Cu3Ag, (110) surface slab, around 8 Å thick, {100} surface in the parent cubic setting, substitutional Rh on the outermost Ag sites by PBEsol -> density of states within about 0.2 eV of the Fermi level 0.541 states/eV per atom
Cu4PtCo in P-3m1, (10-10) facet, 9.0-Å-thick slab by PBEsol -> density of states within about 0.2 eV of the Fermi level 0.711 states/eV per atom, spin polarisation near the Fermi level -39.08 %, largest spin moment on one atom 1.638 μB
La3GeS2 in Immm, (001) surface, 18.8 Å film by HSE06 -> density of states within about 0.2 eV of the Fermi level 0.300 states/eV per atom
InVCGe in R3m, sheet, 2 layers by LDA -> density of states within about 0.2 eV of the Fermi level 0.398 states/eV per atom